First-principles data

crystal  system  method  remark  log10 of the pseudo-first-order Eyring rate constant per bond in s⁻¹ at 80 °C and 1 mol/L etchant
Si-Si bond cleavage in Si(SiH₃)(OH)₂-SiH₃ (a cluster model of silicon) by OH⁻ in aqueous solution  1 explicit waters beyond the reactants, c(etchant) = 1 mol/L, associative  LC-ωPBE-D3(BJ)/SMD//B3LYP-D4  this method missed its lab check; the change with temperature is unreliable; with so few waters the barrier may be far off  6.5
aqueous cleavage of the Si-O bond of Si(OH)3-OH by water (helped by NH4⁺)  microsolvated by 3 extra waters, 1 mol/L etchant, associative route  r2SCAN-D4/SMD//B3LYP-D4  this method missed its lab check; the change with temperature is unreliable  -0.2